Formula & Space group & System & Theory & Remark & Result \\
\hline
K2CrF8 & C2/m, No. 12 & - & r2SCAN shifted to the HSE06 gap & - & calculated onset energy in excess of the band gap Eg 0.07 eV \\
ZrCoIrZn & F-43m, No. 216 & Mössbauer hyperfine parameters of 193Ir & DFT-r2SCAN & - & Ir Mössbauer ΔEQ -0.25 mm/s; EFG Vzz (Ir) -1.63 ×10²¹ V/m²; EFG asymmetry parameter η at the Ir site 0.00 \\
tetragonal NbP(001) deposited on triclinic HfZrO4(001) [baddeleyite (001)] & - & - & r2SCAN+rVV10 & this method failed a lab check: work of separation & work of separation per unit area 1.26 J/m2 \\
BaZnSnS4 & Fdd2, No. 43 & - & r2SCAN+rVV10 and r2SCAN & - & effective mass of the hole polaron 2.5 m0 \\
ordered Ba0.25Sr0.25Ca0.5 & Cm, No. 8 & - & DFT-r2SCAN & - & Fermi-level DOS projected onto Ba 5d orbitals (per eV per Ba atom) 0.79; Fermi-level DOS projected onto Sr 4d orbitals (per eV per Sr atom) 0.49; Fermi-level DOS projected onto Ca 3d orbitals (per eV per Ca atom) 0.33 \\
BaGeOF4 & Pbcm, No. 57 & O self-interstitial & r2SCAN with HSE06 band edges & - & charge-state transition level (+/2+) referenced to the VBM 0.12 eV \\
TiIr2Pd & P4/mmm, No. 123 & - & DFT-r2SCAN & - & Ir quadrupolar coupling constant CQ (absolute value) 168 MHz; Ir NQR frequency ν_NQR (highest line) 86.5 MHz \\
Ge2VI6 & C2/m, No. 12 & - & r2SCAN+SOC & - & MAE/V 0.030 MJ/m³; magnetocrystalline anisotropy (MCA) 0.059 meV per magnetic atom \\